Computed values

[r2SCAN] NbIrCo₂ (P4/mmm): atomic volume = 12.8 Å^3/atom
[BLYP] AlB₃N₄ (P4̄m2), at 6 GPa: atomic volume = 7.0 Å^3/atom